Computed values

With PBEsol+SOC, we obtain for TiRhCu2Al8 (space group P422) a density of states within about 0.4 eV of the Fermi energy of 0.467 states/eV per atom.

Calculations on monoclinic H1 N2 Sr2 (space group C2/c, No. 15) with r2SCAN+SOC yield a density of states within about 0.4 eV of the Fermi energy of 0.387 states/eV per atom.